strontium orthogermanate (space group P2₁/m)
functional: PET-MAD-S 1.6+D3(BJ) (machine-learned potential)
volume: 15.4 Å³ per atom

COTe (space group R3m)
functional: PET-OMat-S+D3(BJ) (machine-learned potential)
volume: 26.5 Å³ per atom

CaS3 (space group Aea2)
functional: DFT (PBEsol)
volume: 21.3 Å³ per atom

intermetallic Cr₂RuIr₅ (space group I4/mmm)
functional: DFT (PBEsol)
volume: 13.4 Å³ per atom